First-principles data

With PBEsol, we obtain for NiSrBr$_{6}$ (#148) a bulk modulus of 30 GPa. With PBEsol, we obtain for Ba5Mg (Cmmm) a bulk modulus of 11 GPa. With HSE06, we obtain for BiPbAsS$_{5}$ (#2) a bulk modulus of 17 GPa. With SevenNet-0 (machine-learned potential), we obtain for TaCo2Al3 (P4/mmm) a bulk modulus of 198 GPa. With PET-OMat-S (machine-learned potential), we obtain for MoTi$_{4}$Se$_{8}$ (#12) a bulk modulus of 59 GPa. Calculations on Co$_{4}$NbGe$_{3}$ (#139) with PET-OMat-S (machine-learned potential) yield a bulk modulus of 176 GPa. Calculations on Ba$_{3}$As$_{2}$Bi (#189) with PBEsol yield a bulk modulus of 34 GPa. With r2SCAN, we obtain for In$_{2}$Os (#70) a bulk modulus of 148 GPa. With HSE03, we obtain for VRe (Imma) a bulk modulus of 314 GPa. Calculations on Al$_{2}$Rb$_{2}$As$_{2}$O (#12) with PBEsol yield a bulk modulus of 34 GPa. With r2SCAN, we obtain for Cu$_{3}$MnTe$_{2}$Se$_{2}$ (#35) a bulk modulus of 23 GPa. With MACE-MPA-0 (machine-learned potential), we obtain for NiRb$_{3}$H$_{6}$ (#225) a bulk modulus of 14 GPa. Calculations on NbSc$_{2}$NaO$_{6}$ (#146) with MACE-MPA-0 (machine-learned potential) yield a bulk modulus of 115 GPa. Calculations on Na2MgZrSeS3 (Pm) with PET-MAD-S 1.6 (machine-learned potential) yield a bulk modulus of 50 GPa. With MACE-MPA-0 (machine-learned potential), we obtain for infinite-layer nickelate NiGdO$_{2}$ a bulk modulus of 160 GPa. With PET-MAD-S 1.6 (machine-learned potential), we obtain for AgSrAs (#109) a bulk modulus of 53 GPa.